{"compound": "SrLaFeSnO₆", "space_group": "P2₁", "method": "r²SCAN+U", "e_33,max [C/m²]": 0.56, "maximum longitudinal piezoelectric strain coefficient [pC/N]": 2.2, "largest shear component of the piezoelectric tensor d_ij [pC/N]": 3.0, "hydrostatic piezoelectric charge coefficient [pC/N]": 2.4, "lowest principal piezoelectric d coefficient (E ∥ polar axis) [pC/N]": -0.8, "highest e31,f of a substrate-clamped film [C/m²]": 0.39}
{"compound": "CdBeSe2", "space_group": "Pna21", "method": "DFT-r2SCAN", "e_33,max [C/m²]": 0.11, "maximum longitudinal piezoelectric strain coefficient [pC/N]": 1.9, "largest g_33 over all crystal orientations [mV m/N]": 23.0, "largest shear component of the piezoelectric tensor d_ij [pC/N]": 4.6, "hydrostatic piezoelectric charge coefficient [pC/N]": 0.7, "maximum thickness-mode coupling k_t² for longitudinal bulk acoustic waves [%]": 0.1}
{"compound": "Y3FeO6", "space_group": "Cmc21", "method": "r²SCAN+U", "e_33,max [C/m²]": 0.24, "maximum longitudinal piezoelectric strain coefficient [pC/N]": 2.0, "largest shear component of the piezoelectric tensor d_ij [pC/N]": 4.7, "hydrostatic piezoelectric charge coefficient [pC/N]": 0.1, "lowest principal piezoelectric d coefficient (E ∥ polar axis) [pC/N]": -0.9, "highest e31,f of a substrate-clamped film [C/m²]": 0.28}
{"compound": "InCrTeO₆", "space_group": "P321", "method": "DFT-r2SCAN", "e_33,max [C/m²]": 0.14, "maximum longitudinal piezoelectric strain coefficient [pC/N]": 0.7, "largest shear component of the piezoelectric tensor d_ij [pC/N]": 1.7, "hydrostatic piezoelectric charge coefficient [pC/N]": 0.0, "highest e31,f of a substrate-clamped film [C/m²]": 0.26}